Task: estimate the r2SCAN result for PtGeSe (Pca21, orthorhombic).
Answer: density 10.33 g/cm^3, E_hull (compound itself excluded from the hull) -187 meV per atom and cohesive energy E_c 4.65 eV per atom
Measurements on it find a density of 10.57 g/cm³ (X-ray density).

Q: What does r2SCAN+rVV10 give for TmNaTe2 (R-3m, rhombohedral)?
A: The density is 6.12 g/cm^3 and the E_hull (compound itself excluded from the hull) is -109 meV per atom.